[HSE06] 2H-AlN, Zn–Li complex (Zn(Al)–Li(Al)), charge -1, spin 1, about Cs symmetry, nucleus: N with 2 Al at 1.86 Å, 1 Zn at 1.98 Å and 1 Li at 2.15 Å, 3.49 Å from the atom with the most spin: ¹⁴N principal hyperfine coupling constant (smallest in magnitude) = -5.97 MHz, ¹⁴N HFC principal value A_ii (second largest in magnitude) = -7.41 MHz, largest-magnitude principal value of the ¹⁴N hyperfine tensor = 44.1 MHz, core-polarization contribution to the ¹⁴N isotropic hyperfine coupling constant = -17.3 MHz